Formula; Symmetry; Case; Method; Remark; Result
In₃SnBi; P2₁/m; -; HSE06; doubtful; electronic DOS in a window of about ±0.2 eV centered on the Fermi energy 0.273 states/eV per atom
Ga₃P₂As; P6₃mc; neutral arsenic vacancy (V_As), 36-atom cell; LDA; doubtful; computed largest energy gap near the Fermi level 0.234 eV
VNbO4; C2/m; (001) surface, 12.5 Å film; AM05; doubtful: it includes the strain energy of another functional's geometry; surface formation energy 0.77 J/m2
TaOsSb; -; thin film exposing the (110) face, about 13 Å thick (on the ordered crystal's own axes); r2SCAN; -; work function φ 4.28 eV
CuGaGe; F4̄3m; -; LDA; doubtful: it includes the strain energy of another functional's geometry; formation energy from the elements -0.01 eV per atom
SrTcO₃; C2/m; -; MACE-MPA-0 (machine-learned potential); -; atomic volume 15.8 Å³ per atom
Rh4InSe8; F-43m; (001) surface, 10.5 Å film; BEEF-vdW; -; electronic DOS in a window of about ±0.2 eV centered on the Fermi energy 0.521 states/eV per atom
Hf2CSb; R-3m; -; r2SCAN; -; atomic volume 17.6 Å³ per atom
Sr₃Co₂O₄Cl₂; -; thin film exposing the (101) face, about 8 Å thick; PBEsol; -; "electronic DOS in a window of about ±0.2 eV centered on the Fermi energy 0.390 states/eV per atom; spin polarization around the Fermi energy -85.25 %; highest spin moment of any atom 2.147 Bohr magnetons"
Hf₄GaGeC₂(112̄0); P6̄m2; 6.5 Å film; r2SCAN; -; surface formation energy 2.29 J/m2
Cu3Nb2O8; P-1; Ce substituting for Nb, 1 in 4; r2SCAN; not the ground state; "electronic DOS in a window of about ±0.4 eV centered on the Fermi energy 0.112 states/eV per atom; spin polarization around the Fermi energy -9.76 %; total magnetic moment per cell 5 Bohr magnetons; highest spin moment of any atom 0.669 Bohr magnetons"
Ni₇GeSb₂P₂; I4/mmm; substitutional indium impurity at the germanium site (In_Ge), 1 in 4; HSE06; -; electronic DOS in a window of about ±0.4 eV centered on the Fermi energy 0.274 states/eV per atom